Calculated properties

According to r²SCAN molecular dynamics, a knocked-on gallium atom in InGaAs2 (CuAu-ordered zinc blende structure, bonded to 4 As, 144-atom cell at 0 K, kicked about 3° off [001], 55° from pointing at a bonded neighbour, on a line that passes 1.9 Å from the As atom 4.6 Å ahead) (remark: not checked against measurements; from the kinematics of one head-on collision with a free atom) has an E_min of H ions to transfer E_d (any surviving defect) of 244 eV, an E_min of He ions to transfer E_d (any surviving defect) of 66.7 eV, an E_min of B ions to transfer E_d (any surviving defect) of 29.5 eV, an E_min of F ions to transfer E_d (any surviving defect) of 20.4 eV, an E_min of Ar ions to transfer E_d (any surviving defect) of 14.8 eV and an E_min of As ions to transfer E_d (any surviving defect) of 13.7 eV.

According to r²SCAN molecular dynamics, a knocked-on boron atom in BN (space group F-43m) (bonded to 4 N, 184-atom cell at 0 K, kicked about 3° off [-1-1-1], 68° from pointing at a bonded neighbour, on a line that passes 0.2 Å from the N atom 4.7 Å ahead) (remark: not checked against measurements; from the kinematics of one head-on collision with a free atom) has an E_min of H ions to transfer E_d (any surviving defect) of 189 eV, an E_min of He ions to transfer E_d (any surviving defect) of 74.8 eV, an E_min of B ions to transfer E_d (any surviving defect) of 59.0 eV, an E_min of F ions to transfer E_d (any surviving defect) of 63.8 eV, an E_min of Ar ions to transfer E_d (any surviving defect) of 88.0 eV and an E_min of As ions to transfer E_d (any surviving defect) of 134 eV.